Computed values

We ran rev-vdW-DF2 on an ordered monolayer of the thiol C18H38S (R-SH → RS* + H*, R = octadecyl, H* on a surface anion) on adsorbate-free GaN(101̄0) (Γ = 2.43 molecules nm⁻², 2/cell) (remark: not checked against measurements) and found that its monolayer formation energy per molecule from the uncoated substrate and the vapor (negative values favorable) is -4.10 eV and its area-normalised energy of reaction between the uncoated substrate and the vapour (negative when exothermic) is -10.0 eV/nm².

When an ordered monolayer of the carboxylic acid C11H5F17O2 (R-COOH → RCOO* + ½ H2, R = 1H,1H,2H,2H-perfluorodecyl) on clean Cu(100) single-crystal surface (Γ = 2.25 molecules nm⁻², 1/cell) is calculated with optB88-vdW on rev-vdW-DF2 geometries (remark: not checked against measurements), the monolayer formation energy per molecule from the uncoated substrate and the vapor (negative values favorable) is -2.02 eV.